Calculated properties

We ran r²SCAN on tetragonal Cu4 Ga1 Sn3 Sr2 (P4̄m2, No. 115) and found that its lattice constant a is 4.466 Å and its lattice constant c is 10.64 Å.
When monoclinic As1 Cr1 Mo1 P3 (Cm, No. 8) is calculated with PET-OMat-S (machine-learned potential), the formation energy is -0.35 eV/atom.
We ran r²SCAN on hexagonal In4 N3 P1 (P6₃mc, No. 186) and found that its density is 6.207 g/cm³, its mean distance to the nearest neighbour is 2.223 Å, its lattice constant a is 7.395 Å, its lattice constant c is 6.014 Å, its mean distance from N to its 4 nearest neighbours is 2.196 Å and its mean distance from P to its 4 nearest neighbours is 2.486 Å.
We ran r²SCAN on the (100) surface plane of orthorhombic Ta1 Ti3 W4 (Cmm2, No. 35) (6.3 Å thick film) and found that its surface energy is 3.05 J/m2.
We ran r2SCAN+rVV10 on a sheet of In2ZrI6 (R-3) (4 layers) and found that its ionization energy is 5.72 eV.
When tetragonal Ni4 Pt1 Sc5 (P4/mmm, No. 123) is calculated with r2SCAN+rVV10, the volume is 15.9 Å³/atom.
We ran PBEsol on the neutral point defect Hᵢ in trigonal Ba2 Pt3 Zn6 (P31m, No. 157) (periodic cell with 33 atoms) and found that its density of states within about 0.4 eV of the Fermi level is 0.367 states/eV per atom.
We ran WC on tetragonal Al8 Ti1 (I4/mmm, No. 139) and found that its density of states within about 0.2 eV of the Fermi level is 0.567 states/eV per atom.
We ran HSE06 on the (101) surface of Ca3Ga2O6 (I4/mmm) (11.1 Å film) and found that its mean distance to the nearest neighbour is 1.994 Å, its distance between the film's outermost nuclei is 10.67 Å and its shortest distance between two atoms is 1.819 Å.
We ran r²SCAN on monoclinic Cr1 Fe17 Ge6 (C2, No. 5) and found that its density of states within about 0.4 eV of the Fermi level is 0.534 states/eV per atom, its spin polarisation near the Fermi level is -16.85 % and its largest spin moment on one atom is 2.515 μB.
When the point defect Ti_Sc in orthorhombic C1 Fe2 P1 Sc1 (Cmcm, No. 63) (1-in-6 replacement) is calculated with HSE06, the density of states within about 0.4 eV of the Fermi level is 0.300 states/eV per atom.
When the (100) surface plane of tetragonal Nb1 O4 Sr2 (I4/mmm, No. 139) (6.0 Å thick film) is calculated with HSEsol, the calculated band gap is 0.00 eV.
When orthorhombic Cl2 H2 Mn1 O1 (Pnma, No. 62) is calculated with HSE06, the calculated widest gap near the Fermi level is 4.853 eV, the calculated gap between filled and empty levels is 4.853 eV and the largest spin moment on one atom is 4.389 μB.
When the neutral point defect Ga_Mn in tetragonal Fe1 Ga2 Mn1 (P4/mmm, No. 123) (periodic cell with 32 atoms) is calculated with r²SCAN, the mean outward shift of the defect site's first shell of neighbours is 0.008 Å and the largest shift of a host atom is 0.095 Å.
We ran HSE06 on TiNbGe (I4/mmm) and found that its density of states within about 0.4 eV of the Fermi level is 0.450 states/eV per atom.
When orthorhombic Mo1 Ni2 Pt1 (Pnma, No. 62) is calculated with PBEsol, the density of states within about 0.4 eV of the Fermi level is 0.794 states/eV per atom.